Computed values

DFT-LDA gives tetragonal Ni2PdAu3Zn6 (I4mm, tetragonal) (remark: doubtful: it includes the strain energy of another functional's geometry) a mixing enthalpy with respect to P4/mmm NiAu2Zn3 and P4/mmm NiPd2Zn3 of 0.734 meV atom⁻¹.